DFT results

Al2GaSb2As (Imm2, #44) (+1% biaxial strain in the (001) plane) was studied in PW91, where its calculated minimum direct band gap equals 0.398 eV.
ordered Hf0.5Zr0.5O2 (P-4m2, #115) (+1% biaxial strain in the (001) plane) was studied in r²SCAN+rVV10, where its calculated minimum direct band gap equals 4.716 eV.
A sheet of ZnCl2 (-2% biaxial strain in its plane) was studied in HSE06@PBE, where its calculated minimum direct band gap equals 6.056 eV.
Within GW (G₀W₀@PBE), galena (lead sulfide) (-1.5% uniaxial strain along [001]) is found to have a calculated minimum direct band gap of 0.563 eV. In experiments on unstrained PbS (rocksalt, Fm-3m), the smallest direct gap is 0.41 eV (300 K, direct).